Q: What does PBEsol on HSE06 geometries give for the Hf_C defect in diamond (C) (charge +1, spin 1/2, about Cs symmetry, nucleus: C with 4 C at 1.49 to 1.58 Å and 1 Hf at 2.54 Å, 1.49 Å from the atom with the most spin, mean of 2 alike)?
A: The carbon-13 contact hyperfine coupling is -2.97 MHz, the dipolar ¹³C hyperfine coupling constant T (A∥ = a_iso + 2T) is 2.95 MHz and the N↑ − N↓ in the atom's Voronoi cell is 0.020 electrons.

Q: What does PBEsol on HSE06 geometries give for a nearest-neighbor Mg_Si–Si_C pair in 4H-SiC (4H polytype, charge -1, spin 1/2, on the quasi-cubic site of C and the quasi-cubic site of Si, about C3v symmetry, nucleus: C with 4 Si at 1.87 to 1.90 Å, 3.26 Å from the atom with the most spin, mean of 3 alike)?
A: The carbon-13 contact hyperfine coupling is 12.9 MHz, the dipolar ¹³C hyperfine coupling constant T (A∥ = a_iso + 2T) is 2.62 MHz and the N↑ − N↓ in the atom's Voronoi cell is 0.027 electrons.